Calculations on Pb3CdSe4 (P4/mmm, #123) (-1.5% [110] uniaxial strain) with MS-B86bl yield a density of states within about 0.2 eV of the Fermi level of 0.018 states/eV per atom.
With DFT-r2SCAN, we obtain for Sr4CaZn (P4/mmm) (-3.6% biaxial strain in the (001) plane, other dimensions held) a density of states within about 0.2 eV of the Fermi level of 1.108 states/eV per atom, an energy relative to the unstrained cell of 13.83 meV/atom and a mean in-plane stress, positive in tension of -1.521 GPa.
Calculations on TaWMo4RuIr (Pmm2) with SOGGA yield a density of states within about 0.2 eV of the Fermi level of 1.095 states/eV per atom.
With DFT (LDA), we obtain for HfAuAg (I4mm) a density of states within about 0.2 eV of the Fermi level of 0.494 states/eV per atom, a mean Fermi velocity of 2.392 10⁵ m/s, an elastic constant C11 of 192.0 GPa, an elastic constant C12 of 202.4 GPa, an elastic constant C13 of 140.1 GPa and an elastic constant C33 of 293.2 GPa.
Calculations on Hf2CS MAX phase (P63/mmc) with DFT-r2SCAN yield a density of states within about 0.2 eV of the Fermi level of 0.170 states/eV per atom, a shear modulus (Hill average) of 134.0 GPa, a Young's modulus (Hill average) of 324.6 GPa, an elastic constant C11 of 344.7 GPa, an elastic constant C12 of 91.20 GPa and an elastic constant C13 of 114.7 GPa.
Calculations on WAu5 (P-62m, #189) with DFT (LDA) yield a density of states within about 0.2 eV of the Fermi level of 0.581 states/eV per atom.
With mBEEF, we obtain for CoCu2Al4 (C2/m, #12) (biaxial ε∥ = +3%, (001) plane) a density of states within about 0.2 eV of the Fermi level of 0.470 states/eV per atom.
Calculations on Ag8Al (C2/m, #12) with DFT-PBEsol (remark: doubtful) yield a density of states within about 0.2 eV of the Fermi level of 0.250 states/eV per atom.
Calculations on CoNi4Ag3 (P4mm, #99) (biaxial ε∥ = -1.5%, (100) plane) with DFT-r2SCAN yield a density of states within about 0.2 eV of the Fermi level of 0.776 states/eV per atom, a spin polarisation near the Fermi level of -62.93 % and a largest spin moment on one atom of 2.033 μB.
With DFT (LDA), we obtain for Zr4PbC2Se (P-6m2) (on the lattice of Zr4SnC2Se) a density of states within about 0.2 eV of the Fermi level of 0.360 states/eV per atom.
Calculations on NbW2Pt2Al4 (C222, #21) (under an applied pressure of 2 GPa) with OFR2 (remark: doubtful: the average over energy may be far from the value at the Fermi level itself, and can even change the other way) yield a density of states within about 0.2 eV of the Fermi level of 0.685 states/eV per atom.
With rSCAN, we obtain for Ni7Sb (Fm-3m, #225) a density of states within about 0.2 eV of the Fermi level of 1.150 states/eV per atom, a spin polarisation near the Fermi level of -65.17 % and a largest spin moment on one atom of 0.851 μB.